First-principles data

Q: What does hybrid DFT (HSE06) give for Li on Zn's site in ZnInGaO4 [R3m] (ordered model, charge -1)?
A: The nearest-neighbor Li–O distance is 1.99 Å, the k_stretch(Li–O) for the nearest O is 0.9 eV/Å², the Li–O distance (2nd to 4th nearest O atoms) is 2.02 Å, the bond-stretching force constant between lithium and each of its 2nd to 4th closest oxygen atoms is 0.7 eV/Å², the separation between lithium and its 5th closest neighboring oxygen atom is 2.57 Å and the k_stretch(Li–O) for the 5th nearest O is -0.9 eV/Å².